DFT results

HSE06-D3(BJ)//r2SCAN+rVV10 predicts that the reaction InCl3(g) → InCl2* + Cl* (dissociative adsorption; InCl2 goes to the Ge rest atom and Cl to the Ge adatom) at an adatom and the nearest rest atom (bare Ge and bare Ge) on clean Ge(111) 2×2 surface with Ge adatoms (periodic surface cell, 1.66 nm²) (remark: not checked against measurements) has an adsorption energy before reaction (negative if bound) of -2.30 eV and a reaction energy (from the separated reactants to the product) of -2.03 eV.
RPBE//rev-vdW-DF2 predicts that the reaction Zr(N(CH3)2)2* + H* → Zr(N(CH3)2)* + HN(CH3)2* on Al-terminated D023-ZrAl3(110) (remark: the saddle is only one stage's, and another may be higher; DFT didn't follow the whole path) has an activation barrier from the separately adsorbed reactants of 0.97 eV.
r2SCAN+rVV10 predicts that a short-circuited TaN(111)/HfO₂(100)/TaN(111) heterostructure with Ta-terminated TaN and with HfO₂ in the tetragonal P42/nmc phase (8 cation planes, clamped to the polar-phase lattice, pseudocubic indexing, fourfold axis in-plane along the polar phase's long axis, rock-salt TaN electrodes lattice-matched to the film, ideally abrupt, monodomain) (remark: not checked against measurements; an electrode reconstructed) has an out-of-plane electric field in the film (magnitude) of 0.1 MV/cm.
HSE06 gives a Zn vacancy defect paired with substitutional Cd on the Zn site in wurtzite ZnO (P6₃mc) (ground-state configuration along the migration path) (remark: a rival form or path lies close; not checked against measurements) a relaxation volume (charge -2, Fermi level at the valence band top) of 8.9 Å³ and a relaxation volume (charge -2, Fermi level at the conduction band bottom) of 3.7 Å³.
HSE06 gives Ca on Ga's site next to F on O's site in beta-Ga2O3 (C2/m) (charge +1, spin 1/2, on the O site with 3 Ga at a mean 1.91 Å and the Ga site with 6 O at a mean 2.00 Å, about C1 symmetry, nucleus: O with 2 Ga at 1.90 to 2.07 Å and 1 Ca at 2.31 Å, with the most spin) a principal ¹⁷O hyperfine value (smallest in size) of 68.3 MHz, a principal ¹⁷O hyperfine value (middle in size) of 71.3 MHz, a principal ¹⁷O hyperfine value (largest in size) of -307 MHz and a core-polarization part of the isotropic ¹⁷O hyperfine coupling of 107 MHz.
PBEsol predicts that the band of the antisymmetric C-H stretch of CH3 bonded to Si (6 modes per cell) at the reacting site after the step O-H* + SiMe3(NMe2) → O-SiMe3* + HNMe2 on OH-terminated α-cristobalite SiO₂(101) with 4.9 single Si-OH groups per nm² (supercell cross-section 1.6 nm²) (remark: not checked against measurements; the product may have lower forms; rough, from few k-points) has an infrared intensity (per cell, summed over both in-plane directions) of 15 km/mol.
r2SCAN gives the V_Si–F complex in MoSi₂ (I4/mmm) (F coordination: 1 Mo + 4 Si) (remark: not checked against measurements) a binding energy of interstitial F to the vacancy (positive if they attract, without zero-point energy) of 4.18 eV and a binding energy of interstitial F to the vacancy (positive if they attract, with zero-point energy) of 4.21 eV.
HSE06 on r2SCAN geometries gives bulk InN (P63mc) in which oxygen occupies 6.25% of the nitrogen positions (impurity density 2.0×10²¹ cm⁻³) (neutral dopants arranged periodically, fixed undoped r2SCAN cell, without spin-orbit interaction) (remark: not checked against measurements) a Fermi level above the conduction band edge (undoped host with as many electrons in jellium) of 2.175 eV.
HSE06 on r2SCAN geometries gives an O atom (bonded to 3 In; 2.99 Å from the defect) at an O vacancy holding one H (charge -1; as H on metal; the missing O was bonded to 3 Ga; nearest metals Ga at 1.6 Å, Ga at 2.1 Å, Ga at 2.9 Å, In at 3.1 Å and In at 3.4 Å) in amorphous In-Ga mixed oxide with a molar In-to-Ga ratio of 1:2 (remark: such values missed their lab check; a learned potential made the glass; metals trap two of the electrons, and in HSE06 such forms are almost never as stable as charge +1; includes a lasting rearrangement of the glass) a quadrupole coupling C_Q of ¹⁷O of 5.75 MHz.
optB88-vdW//rev-vdW-DF2 gives a layer of adsorbed NH₂ on the Al/Cu-terminated (101) facet of θ-CuAl₂ (cell cross-section 1.41 nm^2) (remark: not checked against measurements) a mean formation energy per adsorbate (0.7 per nm², against NH3(g) and H2(g)) of -0.99 eV and a mean formation energy per adsorbate (7.1 per nm², against NH3(g) and H2(g)) of -0.83 eV.
PBEsol on r2SCAN geometries predicts that Re diffusion via vacancies in MoP (P6̄m2) (on the Mo sublattice, in a pair with one Mo vacancy) (remark: not checked against measurements; activation energies built on it missed their lab check) has a migration barrier (within the (001) plane) of 4.11 eV, a upper bound on the migration barrier (in all three dimensions) of 5.85 eV and a top of the highest hop in which the guest moves (above the lowest guest-vacancy pair) of 4.09 eV.
r2SCAN gives La diffusion via vacancies in Mo₃Si (Pm3̄n) (on the Mo sublattice, in a pair with one Mo vacancy) (remark: not checked against measurements; activation energies built on it missed their lab check) a migration barrier (along [010]) of 4.98 eV, a upper bound on the migration barrier (in all three dimensions) of 5.41 eV and a top of the highest hop in which the guest moves (above the lowest guest-vacancy pair) of 4.98 eV.